Task: estimate the r2SCAN + spin-orbit coupling result for electrons in the conduction band of Li2Si (#166) (remark: The undoped crystal's own electrons and holes change the coefficient by 10 μV/K or more up to 10²¹ per cm³ at 300 K, up to 10²¹ at 600 K and up to 10²¹ at 900 K, and the second set's often at heavier doping and lower temperature too. Those values hang on the overlap, and on giving electrons and holes the same relaxation time. r2SCAN can close a real gap. HSE06 gives these bands no gap).
Answer: thermoelectric power at 600 K and a carrier density of 1e+18 cm⁻³ -5 uV/K, thermoelectric power at 600 K and a carrier density of 1e+19 cm⁻³ -5 uV/K, thermoelectric power at 600 K and a carrier density of 1e+20 cm⁻³ -5 uV/K and thermoelectric power at 600 K and a carrier density of 1e+21 cm⁻³ -4 uV/K